Within PBEsol, orthorhombic GeLu [Cmcm] is found to have a resistivity anisotropy ρ_max/ρ_min of 6.06, a lowest principal resistivity ρ_min at room temperature (phonon scattering only) of 10.82 micro-ohm cm and a 300 K nanowire resistivity for a square cross section 8 nm on a side of 16.5 micro-ohm cm.

NaLiHg2 [Cmcm] was studied in PBEsol, where its resistivity anisotropy ρ_max/ρ_min equals 2.30, its lowest principal resistivity ρ_min at room temperature (phonon scattering only) equals 18.07 micro-ohm cm, its 300 K nanowire resistivity for a square cross section 8 nm on a side equals 27.1 micro-ohm cm, its Drude relaxation time at room temperature equals 6.7 fs, its PBEsol plasma energy equals 5.74 eV and its ρph(77 K) from Ziman's resistivity formula equals 5.07 micro-ohm cm.

Within PBEsol, orthorhombic AlLa [Cmcm] is found to have a resistivity anisotropy ρ_max/ρ_min of 2.30, a lowest principal resistivity ρ_min at room temperature (phonon scattering only) of 36.32 micro-ohm cm, a 300 K nanowire resistivity for a square cross section 8 nm on a side of 56.5 micro-ohm cm, a Drude relaxation time at room temperature of 14.9 fs, a PBEsol plasma energy of 2.55 eV and a ρph(77 K) from Ziman's resistivity formula of 9.72 micro-ohm cm.

cubic BaIrP [P2_13] was studied in PBEsol, where its resistivity anisotropy ρ_max/ρ_min equals 1.00, its lowest principal resistivity ρ_min at room temperature (phonon scattering only) equals 66.69 micro-ohm cm and its 300 K nanowire resistivity for a square cross section 8 nm on a side equals 105.9 micro-ohm cm.

A15 AuZr3 [Pm-3n] was studied in PBEsol, where its resistivity anisotropy ρ_max/ρ_min equals 1.00, its lowest principal resistivity ρ_min at room temperature (phonon scattering only) equals 47.08 micro-ohm cm, its 300 K nanowire resistivity for a square cross section 8 nm on a side equals 57.7 micro-ohm cm, its Drude relaxation time at room temperature equals 6.7 fs, its PBEsol plasma energy equals 3.94 eV and its ρph(77 K) from Ziman's resistivity formula equals 8.11 micro-ohm cm.

rhombohedral C4Hf3Ta [R-3m] was studied in PBEsol, where its resistivity anisotropy ρ_max/ρ_min equals 1.07, its lowest principal resistivity ρ_min at room temperature (phonon scattering only) equals 18.14 micro-ohm cm and its 300 K nanowire resistivity for a square cross section 8 nm on a side equals 39.7 micro-ohm cm.

orthorhombic Hg2SbSr [Cmcm] was studied in PBEsol, where its resistivity anisotropy ρ_max/ρ_min equals 3.57, its lowest principal resistivity ρ_min at room temperature (phonon scattering only) equals 25.54 micro-ohm cm and its 300 K nanowire resistivity for a square cross section 8 nm on a side equals 37.6 micro-ohm cm.

Within PBEsol, rock-salt STh is found to have a resistivity anisotropy ρ_max/ρ_min of 1.00, a lowest principal resistivity ρ_min at room temperature (phonon scattering only) of 6.95 micro-ohm cm and a 300 K nanowire resistivity for a square cross section 8 nm on a side of 16.3 micro-ohm cm.

Within PBEsol, hexagonal OTi [P-62m] is found to have a resistivity anisotropy ρ_max/ρ_min of 1.00, a lowest principal resistivity ρ_min at room temperature (phonon scattering only) of 23.67 micro-ohm cm, a 300 K nanowire resistivity for a square cross section 8 nm on a side of 56.3 micro-ohm cm, a Drude relaxation time at room temperature of 48.8 fs, a PBEsol plasma energy of 2.06 eV and a ρph(77 K) from Ziman's resistivity formula of 1.47 micro-ohm cm.

cubic AcIn [Pm-3m] was studied in PBEsol, where its resistivity anisotropy ρ_max/ρ_min equals 1.00, its lowest principal resistivity ρ_min at room temperature (phonon scattering only) equals 44.51 micro-ohm cm and its 300 K nanowire resistivity for a square cross section 8 nm on a side equals 72.1 micro-ohm cm.

trigonal C2Ga2HfNb3 [P3m1] was studied in PBEsol, where its resistivity anisotropy ρ_max/ρ_min equals 1.75, its lowest principal resistivity ρ_min at room temperature (phonon scattering only) equals 24.91 micro-ohm cm, its 300 K nanowire resistivity for a square cross section 8 nm on a side equals 40.2 micro-ohm cm, its Drude relaxation time at room temperature equals 14.4 fs, its PBEsol plasma energy equals 3.42 eV and its ρph(77 K) from Ziman's resistivity formula equals 3.85 micro-ohm cm.

Within PBEsol, rhombohedral HfP2Sr [R-3m] is found to have a resistivity anisotropy ρ_max/ρ_min of 1.27, a lowest principal resistivity ρ_min at room temperature (phonon scattering only) of 29.45 micro-ohm cm and a 300 K nanowire resistivity for a square cross section 8 nm on a side of 82.1 micro-ohm cm.